Computed values

diffusion of H along the (10-12)[1-210] symmetric tilt GB in hcp Ru was studied in RPBE (remark: the same calculation in r2SCAN missed its lab check), where its solute segregation energy from the preferred site in bulk ruthenium (negative for binding) equals -0.08 eV.